crystal & space group & case & functional & bulk modulus K [GPa] & expt. \\
\hline
Au2BiS3 & #14 & - & PET-OMat-S (machine-learned potential) & 30 & - \\
rocksalt indium nitride & #225 & - & r²SCAN & 189 & bulk modulus = 170 GPa (rocksalt) \\
ZrSi4C5 & Imm2 & - & PET-MAD-S 1.6 (machine-learned potential) & 193 & - \\
Fe5Co2Ni3 & #10 & - & PET-OMat-S (machine-learned potential) & 156 & - \\
zincblende gallium antimonide & #216 & - & r²SCAN & 52 & bulk modulus = 57 GPa (zincblende) \\
1T-hafnium disulfide & - & - & LDA & 44 & bulk modulus = 31.9 GPa \\
Sc2PbSnO6 & #31 & - & MACE-MPA-0 (machine-learned potential) & 140 & - \\
Li2NaPb & Fm-3m & - & LDA & 28 & - \\
Co6TiSiGe5 & #183 & - & MACE-MPA-0 (machine-learned potential) & 191 & - \\
L12 ZrIr3 & - & - & revPBE & 261 & - \\
YSc3InN5 & #8 & - & PET-OMAD-S (machine-learned potential) & 185 & - \\
inverse perovskite Ba3PbO & Pm-3m & - & MACE-MPA-0 (machine-learned potential) & 35 & - \\
SnSiO4 & #65 & on the lattice of SnGeO4 & PBE & 141 & - \\
CaMgHfGe2 & #65 & - & PBE & 69 & - \\
Ga2AlP2Sb & #156 & - & PET-OMAD-S (machine-learned potential) & 68 & - \\
Pt3Cd7 & #229 & - & PET-OMAD-S (machine-learned potential) & 89 & - \\
In4PAs3 & I-42m & - & PET-OMat-S (machine-learned potential) & 50 & - \\
Sn2CGe & #115 & - & PBEsol & 78 & - \\
silver sulfide & #224 & - & PBE & 43 & - \\
Sc3YAl2N6 & Cm & - & PET-OMAD-S (machine-learned potential) & 144 & - \\
GaInSb2 & #156 & - & SevenNet-0 (machine-learned potential) & 36 & - \\
half-Heusler TaFeSb & - & - & PBEsol & 193 & - \\
GaAl2P3 & #44 & - & GFN1-xTB (tight binding) & 68 & - \\
MnFe2CoNi8 & #25 & - & PET-OMat-S (machine-learned potential) & 170 & - \\
Pd2GaSb & Pmn21 & - & PET-MAD-S 1.6 (machine-learned potential) & 107 & - \\
WMo3 & #10 & - & PBEsol & 291 & - \\
TaNbC2 & #156 & - & MACE-MPA-0 (machine-learned potential) & 304 & - \\
Li3Co2ZnO6 & #12 & - & SevenNet-0 (machine-learned potential) & 90 & - \\
tetragonal BaO2 & I4/mmm & - & PBE & 67 & bulk modulus = 105 GPa \\
TaMo2GeSi5 & #8 & - & MACE-MPA-0 (machine-learned potential) & 219 & - \\
Fe2IrPd3Ni2 & Pmmm & - & MACE-MPA-0 (machine-learned potential) & 187 & - \\
PdNiSi & #194 & - & PET-OMat-S (machine-learned potential) & 182 & - \\